Calculations on Ag2Na4PSb (Amm2) with r2SCAN yield a lattice constant a of 5.645 Å, a b-axis lattice constant of 8.954 Å and a cell parameter along the c axis of 7.562 Å. With r2SCAN, we obtain for barium thioaluminate (Cccm) a lattice constant a of 5.918 Å, a b-axis lattice constant of 11.01 Å, a cell parameter along the c axis of 11.06 Å, a crystallographic density Dx of 2.945 g/cm³, an average nearest-neighbour interatomic distance of 2.395 Å and a mean separation ⟨d⟩ between barium and its 8 closest neighbors of 3.287 Å. Calculations on antimony-site lead (Pb_Sb) in RuZr5Sb3 (P6_3/mcm) (1 in every 12 substituted) with r2SCAN yield a lattice constant a of 8.699 Å, a cell parameter along the c axis of 5.885 Å, a mean dopant–neighbour distance over the 13 closest atoms of 3.262 Å and a ΔV_atom/V_atom of 0.559 %. With HSE06, we obtain for V substituting for Cu in delafossite LaCuO2 (R-3m) (1 in 8) a lattice constant a of 3.849 Å, a cell parameter along the c axis of 17.01 Å, a mean dopant–neighbour distance over the 2 closest atoms of 1.796 Å and a ΔV_atom/V_atom of 0.569 %.